Calculations on the InP(110)-supported Re_2 cluster (bare support) (lowest-energy motif found, surface reactions not excluded) with r2SCAN+rVV10 (remark: may include a change of the surface itself; an atom lies within the surface; it reacts with the surface, and a lower structure may well be missing) yield a minimum intra-cluster Re-Re bond length of 2.79 angstrom, a distance to the nearest surface P atom of 2.18 angstrom, a sum of the Bader charges of the cluster atoms of 0.39 e, a cluster-projected net spin moment, Hirshfeld scheme of 0.0 Bohr magnetons and a cluster–support adhesion energy, E$_{adh}$ (gas-phase cluster fixed in the adsorbed geometry as reference, positive for binding) of 9.95 eV. Calculations on the TiC(100)-supported Re_3 cluster (bare support) (lowest-energy 2D structure, lying flat) with r2SCAN+rVV10 yield a minimum intra-cluster Re-Re bond length of 2.30 angstrom, a distance to the nearest surface C atom of 1.91 angstrom, a sum of the Bader charges of the cluster atoms of 0.30 e, a cluster-projected net spin moment, Hirshfeld scheme of 1.0 Bohr magnetons and a cluster–support adhesion energy, E$_{adh}$ (gas-phase cluster fixed in the adsorbed geometry as reference, positive for binding) of 9.82 eV.